[r²SCAN on HSE06 geometries] silicon (Si), substitutional Ni, charge -1, spin 1/2, about Cs symmetry, nucleus: Si with 4 Si at 2.36 Å, 5.98 Å from the atom with the most spin, mean of 2 alike (remark: not the lowest state that a search found; the ground state is unsure; the isotropic part lacks core polarization): ²⁹Si isotropic hyperfine coupling constant = -24.7 MHz, ²⁹Si dipolar hyperfine coupling T (A∥ = a_iso + 2T) = -3.52 MHz